| Compound | Space group | System | Theory | Remark | Result |
|---|---|---|---|---|---|
| bare Co(0001) surface | - | butylphosphonic acid adsorbed, lateral cell area: 1.47 nm² | r2SCAN+rVV10 | - | molecular adsorption energy, E(surface + molecule) − E(surface) − E(molecule) -1.75 eV |
| wurtzite GaN with Sc on 41.7% of the cation sites, with the dopants filling adjacent basal planes in turn | - | stress-free, Ga28Sc20N48 cell | HSE06 | this method missed its lab check | calculated bandgap (counting any defect levels) 3.62 eV |
| amorphous In-Zn oxide (In:Zn = 1:2) | - | O atom (bonded to 2 In and 2 Zn; 2.57 Å from the defect) at an O vacancy (charge +2; the missing O was bonded to 4 In; nearest metals In at 2.1 Å, In at 2.2 Å, In at 2.4 Å, In at 2.8 Å and Zn at 3.0 Å) | LAK on r2SCAN geometries | such values missed their lab check; a learned potential made the glass; includes a lasting rearrangement of the glass | C_Q(¹⁷O) 3.55 MHz |
| wurtzite GaN | - | silicon incorporated on the nitrogen sublattice (SiN), charge 0, spin 1/2, about C1 symmetry, nucleus: Ga with 3 N at 1.93 to 1.96 Å and 1 Si at 2.23 Å, 2.23 Å from the atom with the most spin | HSE06 | - | ⁶⁹Ga quadrupole coupling constant 11.9 MHz; η 0.75; spin-up minus spin-down electron count in the atom's Voronoi cell 0.038 electrons; s contribution to the site's PAW-sphere spin magnetisation 0.002 electrons; local p-channel spin population (PAW-sphere projection) 0.018 electrons; d contribution to the site's PAW-sphere spin magnetisation 0.008 electrons |
| ZrCl₄ adsorbed on a bare NiAl(110) slab | - | molecular adsorbate, areal density 1.08 nm⁻² | r2SCAN+rVV10 | - | minimum Cl-Al distance between adsorbate Cl and surface Al 2.54 Å; minimum Zr-Ni distance between adsorbate Zr and surface Ni 2.38 Å; largest Zr-Cl bond length change, adsorbed minus free molecule 0.165 Å |
| Cu₂Al₃ | P3̄m1, trigonal | stoichiometric composition | r2SCAN + transition-state theory with r2SCAN vibrations | this method missed its lab check on diffusion in compounds; a lower path may exist | E_a(D_f.u., ∥ c, 300 °C) for net transport of whole formula units, non-tracer 1.52 eV; log10 of the mass-transport (not tracer) diffusion coefficient of whole formula units in cm²/s at 100 °C along the c axis -21.9; log10 of the mass-transport (not tracer) diffusion coefficient of whole formula units in cm²/s at 300 °C along the c axis -14.7; log10 of the mass-transport (not tracer) diffusion coefficient of whole formula units in cm²/s at 400 °C along the c axis -12.7; D_0 for net transport of whole formula units (not tracer), ∥ c 0.04 cm²/s; activation volume of the effective mass-transport diffusion coefficient of complete formula units, non-tracer, ∥ c 1.11 atomic volumes |
| HCOO adsorbed on Ru(0001) with a precoverage of 9.8 CO nm⁻² | - | simulation cell of 1.02 nm² in the surface plane | optB88-vdW//rev-vdW-DF2 | the same calculation in rev-vdW-DF2 missed its lab check on clean surfaces | E_f [H₂O(g)/CH₄(g)/H₂(g) reference] 0.71 eV; ΔE_ads relative to the clean surface (positive = weaker adsorption) 0.17 eV |
| amorphous Ga₂O₃ | - | Ga atom (neighbours O at 1.82, 1.83, 1.85 and 1.85 Å; nearest metal Ga at 2.96 Å; 2.15 Å from the defect) at an O vacancy holding one H (charge 0; as H on metal; the missing O was bonded to 3 Ga; nearest metals Ga at 2.2 Å, Ga at 2.4 Å, Ga at 2.6 Å, Ga at 3.1 Å and Ga at 3.3 Å) | LAK on r2SCAN geometries | not checked against measurements; a learned potential made the glass; the isotropic part lacks core polarization; this form is never the stable one in HSE06 | A_iso(⁶⁹Ga) -17.0 MHz; ⁶⁹Ga principal hyperfine coupling (smallest in magnitude) -16.4 MHz; intermediate-magnitude ⁶⁹Ga A-tensor principal component -16.7 MHz; ⁶⁹Ga hyperfine principal value (largest in magnitude) -17.8 MHz |
| the aqueous cleavage of the Si-C bond of SiF3-CH3 (a cluster model of a low-k organosilicate) by HF2⁻ | - | 1 further explicit water, etchant at 1 mol/L, associative path | LC-ωPBE-D3(BJ)/SMD//B3LYP-D4 | this method missed its lab check; with so few waters the separated reactants lie too high, so the etchant seems too reactive | relative Gibbs energy of the pre-reactive complex (25 °C, separated reactants as zero) 33.3 kJ/mol; first transition-state free energy with respect to infinitely separated reactants (silicon–fluorine bond formation and hydrogen transfer, 25 °C) 37.0 kJ/mol; free energy of the adduct intermediate relative to the isolated reactants at 25 °C 9.2 kJ/mol; Gibbs energy of the second transition state relative to the separated reactants (Si-F forms, Si-C breaks and 2 H transfers, 25 °C) 132.1 kJ/mol; ΔG of the product complex vs. separated reactants (25 °C) -105.3 kJ/mol |
| O vacancy with added 2 H near the interface of amorphous Al2O3 on β-Ga2O3(-201) | - | 1.1 Å into the a-Al₂O₃ from interface 1 | HISS | one site in one model; a lower structure may be missing; includes a wider rearrangement of the stack; not checked against measurements | E_B (positive = exothermic binding) from 2 atomic H, same charge +2 on both sides of the reaction 5.38 eV; binding energy (positive if bound) relative to 2 free H atoms (Fermi level at mid-gap of β-Ga2O3) 5.38 eV |
| gas-phase dissociation Mn(MeCp)(CO)3⁻ → Mn(CO)3⁻ + MeCp | - | - | ωB97M-V//ωB97X-D3(BJ) | not checked against measurements; the double hybrid and the other functionals disagree; a structure keeps a stray imaginary mode; a ground state's spin is unsure; spin-contaminated; the ion is at best metastable; a dipole-bound anion wouldn't show in this basis | ΔE_diss(0 K) 3.38 eV |
| a-InGaZnO₄ (cooling rate 3 K/ps) | - | Ga atom (neighbours O at 1.81, 1.86, 1.88 and 1.90 Å; H at 2.10 Å; nearest metal Zn at 2.97 Å; 2.1 Å from the defect) at interstitial H (charge 0; as H on metal; nearest metals Zn at 1.7 Å, Ga at 2.1 Å, Zn at 2.8 Å, Ga at 3.2 Å and In at 3.4 Å) | HSE06 on r2SCAN geometries | a learned potential made the glass; this method's Ga and In couplings were 30 to 70% too small in two measured radicals; the isotropic part lacks core polarization; this form is never the stable one in HSE06 | A_iso(⁶⁹Ga) -108 MHz; ⁶⁹Ga principal hyperfine coupling (smallest in magnitude) -104 MHz; intermediate-magnitude ⁶⁹Ga A-tensor principal component -109 MHz; ⁶⁹Ga hyperfine principal value (largest in magnitude) -111 MHz |
| amorphous SiO₂ with 4.1 OH/nm² | - | reaction PH2(tBu) → C4H10P* + H* (by P-H scission, with the H going to the surface's O, opening one of the surface's Si-O bonds; PH2(tBu) = (tert-butyl)phosphine), lateral cell area: 1.45 nm² | r2SCAN+rVV10 | not checked against measurements; one patch of a glass that a learned potential made; the slab has a lower form | energy change of reaction from isolated reactants to adsorbed products 0.43 eV |
| amorphous Si2N2O with 1.7 NH2, 3.4 OH and 3.4 NH per nm² | - | reaction N-H* + HfCp(NMe2)3 → N-Hf(C5H5)(NMe2)2* + HNMe2 (HfCp(NMe2)3 = (cyclopentadienyl)tris(dimethylamido)hafnium), 1.18 nm² cell, gas at 10 Pa | transition-state theory on optB88-vdW//r2SCAN+rVV10 | r2SCAN+rVV10 missed its lab check on sticking probabilities; a lower path may exist; its edge-sharing tetrahedra may be unusually reactive; one patch of a glass that a learned potential made; the slab has a lower form; with estimated vibrations | lg(r_net / s⁻¹) per site, competing pathways excluded, T = 150 °C 2.9; lg(r_net / s⁻¹) per site, competing pathways excluded, T = 250 °C 1.8; lg(r_net / s⁻¹) per site, competing pathways excluded, T = 350 °C 1.0; lg(r_net / s⁻¹) per site, competing pathways excluded, T = 450 °C 0.5 |
| initially bare Cu(111), then modified (added F: 9.1 per nm²) | - | recoil ejection of CuF from the surface, kick along the outward normal to the group CuF as a whole with ligands that it shared with its neighbours, which has 9 Cu-Cu, 1 Cu-F and 2 F-Cu bonds to the surface and whose Cu lies 1.33 Å below the highest atom, 0.66 nm² cell at 0 K | PBEsol on r2SCAN geometries | the same calculation in r2SCAN missed its lab check on differences between elements' cohesive energies | rigid separation energy of neutral CuF from the surface (no atoms relaxed) 4.97 eV |
| 3C-SiC | F-43m | Sc on C's site, charge +3, Sc relaxed off the site, like an interstitial beside a vacancy, no free-carrier scattering | r2SCAN + T-matrix and Boltzmann transport | this method missed its lab check on dopants that give free carriers; the defect's scattering is probably a little low; rough, as it's largely extrapolated to long waves; rough, as an atom is too loosely held to be harmonic | lattice thermal conductivity at 300 K for a defect concentration of 1 × 10²¹ cm⁻³ 33.5 W/mK |
| free-standing 2H-MoS₂ monolayer with Ni at the Mo site | - | - | r2SCAN+rVV10 + spin-orbit coupling | such values missed their lab check | ε(-1/-2) − E_v 2.18 eV; E_c − ε(-1/-2) -0.45 eV; (-1/-2) charge transition level relative to the vacuum level -3.94 eV |
| aqueous-phase conversion of [VO₂(OH)₂]⁻ to [VO₂(H₃SiO₄)(OH)]⁻ by H₄SiO₄ with release of H₂O | - | ligand, in any protonation state: silicate | LC-ωPBE-D3(BJ)/SMD//B3LYP-D4 with no outer waters | not checked against measurements, and ωB97M-V/SMD's mean absolute error on binding constants is 8.1 log units | log_10 K (25 °C) 2.3 |
| bridged organosilica glass (SiCOH) with 25% CH₂ and 75% O bridges (simulated as Si₃₂C₁₆O₄₈H₃₂) | - | one Cl2 molecule | rev-vdW-DF2 on r2SCAN+rVV10 geometries | not checked against measurements; the glass is a bond-switching model; for the intact gas, which may also react with the glass; may be too low, as a cell with no path isn't counted; in some cells one of the path's saddles is unconfirmed, so the barrier may be too low | median permeation barrier over 2 cells (highest point on the lowest-barrier path through the glass, relative to the free gas) 2.28 eV; median diffusion barrier over 2 cells (highest point on the lowest-barrier path through the glass, relative to the lowest-energy site) 2.80 eV |
| atomic O adsorbed on TiN(111), with a full layer of NH in the places of the next N | - | surface coverage 1.08 /nm² | vdW-DF2 | not checked against measurements; an idealized termination; a bond of the surface opens | E_ads (negative for stable adsorption) -5.72 eV; E_ads (vs. ½ O₂) -3.02 eV |
| gas-phase reaction Co(MeCp)(C2H4)2 + NH3 → Co(NH2)(C2H4)2 + MeCpH | - | - | PBE0-D3(BJ) | - | modulus of the imaginary harmonic frequency of the transition structure 708 cm^-1; length of the N-H bond being cleaved at the first-order saddle point 1.541 Å; length of the Co-C bond being cleaved at the first-order saddle point 3.293 Å; C···H separation in the TS structure for the nascent bond 1.255 Å; Co···N separation in the TS structure for the nascent bond 1.932 Å |
| amorphous phase of In-Ga-Zn-O with 2:1:3 cation stoichiometry | - | O atom (bonded to 3 In and 1 Zn; 3.58 Å from the defect) at interstitial H (charge +1; as a hydroxyl; nearest metals Zn at 2.3 Å, Zn at 2.3 Å, Zn at 2.7 Å, Zn at 2.7 Å and Ga at 2.8 Å) | LAK on r2SCAN geometries | such values missed their lab check; a learned potential made the glass | C_Q(¹⁷O) 1.31 MHz |
| α-Al₂O₃ | - | tin incorporated on the aluminum sublattice (SnAl), ground-state structure at each charge state q | r²SCAN | not checked against measurements | ε(+1/-1) − E_v 5.05 eV; pressure coefficient of the (+1/-1) transition level relative to the valence band maximum 24 meV/GPa; linear pressure coefficient of E_CBM − ε(+1/-1) 25 meV/GPa |
| amorphous phase of In-Ga-Zn-O with 5:1:6 cation stoichiometry | - | Zn atom (bonded to 4 O; 3.23 Å from the defect) at interstitial H (charge -1; as H on metal; nearest metals Zn at 1.6 Å, In at 2.0 Å, Zn at 3.0 Å, Ga at 3.1 Å and Zn at 3.2 Å) | r²SCAN | not checked against measurements; a learned potential made the glass; usually not the lowest form at this charge; without the cell's charged background, about 0.2 eV higher per unit of positive charge; with the core hole its sign may differ | initial-state contribution to the Zn 1s binding energy shift from the average over Zn atoms in the defect-free film 0.05 eV; initial-state contribution to the Zn 1s binding energy shift, referenced to the same atom with no defect present 0.05 eV |
| wurtzite AlN | P63mc | Si on Al's site, charge 0, spin 1/2, about Cs symmetry, nucleus: Al with 4 N at 1.88 to 1.91 Å, 5.22 Å from the atom with the most spin, mean of 2 alike | HSE06 | this charge is never the stable one; the isotropic part lacks core polarization | smallest-magnitude principal value of the ²⁷Al hyperfine tensor 32.1 MHz; intermediate-magnitude principal value of the ²⁷Al hyperfine tensor 32.2 MHz; largest-magnitude principal value of the ²⁷Al hyperfine tensor 35.4 MHz |
| gas-phase adduct of Pt(CH₃)₂ with HI preceding oxidative addition to form PtH(CH₃)₂I | - | multiplicity = 1 | PBE0-D3(BJ)//ωB97X-D3(BJ) | not checked against measurements | relative enthalpy ΔH at 298 K (isolated reactants taken as zero) -53.6 kJ/mol |
| CF adsorbed on β-Si3N4(0001) with 6.0 NH2 and 6.0 NH per nm² | - | coverage 0.67 per nm², intact | r2SCAN+rVV10 | not checked against measurements; at best metastable, as a reacted form is lower in r2SCAN+rVV10 | E_ads (negative for stable adsorption) -1.28 eV |
| polar orthorhombic Hf₀.₅Zr₀.₅O₂ (space group 29) with cation-site Co at 6.25% and compensating O vacancies on 3.12% of the O sublattice | - | cell and ions relaxed to zero stress, single Hf₁₅Zr₁₅Co₂O₆₂ SQS cell | r2SCAN+rVV10 | - | effective coordination number of Co 5.0; mean bond length at Co sites 2.072 Å; effective coordination number of Hf 6.6; mean bond length at Hf sites 2.123 Å; effective coordination number of Zr 6.6; mean bond length at Zr sites 2.141 Å |
| a-In-Zn-O (cation ratio In:Zn = 1:1) | - | In atom (bonded to 5 O at 2.05 to 2.28 Å), pristine structure from quench run 1 | r²SCAN | such values missed their lab check, which had only other elements; a learned potential made the glass | indium-115 quadrupolar coupling C_Q 185 MHz; quadrupole asymmetry parameter η 0.68 |
| 4H-SiC (P63mc) with Sn on 2.08% of the Si sites (1.0×10²¹ cm⁻³) | - | periodic array of neutral dopants, site beside 4 C (hexagonal), at the undoped r2SCAN lattice, site symmetry 3m, no spin-orbit coupling | r²SCAN | the same calculation in HSE06 missed its lab check; another form is close in energy, and other methods may prefer it | calculated dopant-induced band-gap change ΔE_g between host-derived band edges 0.011 eV |
| bare W(110) surface | - | reaction HfI4 → HfI3* + I* at a full inhibitor layer of (dimethylamino)trimethylsilane (bound by SiMe3(NMe2) → SiC5H14N* + ½ H2; 2.0 per nm²), lateral cell area: 1.48 nm² | r2SCAN+rVV10 | not checked against measurements; the inhibitors move aside, over an unknown barrier | energy change of reaction from isolated reactants to adsorbed products -2.08 eV |
| XeF₂ + chlorinated monoclinic HfO₂(1̄11) system with 2.3 terminal and 6.9 bridging Cl per nm² | - | molecular adsorbate, areal density 0.76 nm⁻² | rev-vdW-DF2//r2SCAN+rVV10 | not checked against measurements; at best metastable, as a reacted form is lower in r2SCAN+rVV10 | E_ads (negative for stable adsorption) -0.28 eV |